DFT results

crystal & symmetry & functional & result \\
\hline
In2MoO6 & P-31m & GGA-PBEsol & wavenumber of the lowest-lying optical phonon at the Brillouin zone centre (negative if imaginary) 53.35 cm^-1; average ε$_∞$ 7.041; polarization-averaged long-wavelength refractive index 2.653; birefringence n$_∥$ − n$_⊥$ relative to the optic axis 0.168 \\
Cs2FCl & R-3m & GGA-PBE & wavenumber of the lowest-lying optical phonon at the Brillouin zone centre (negative if imaginary) 42.26 cm^-1 \\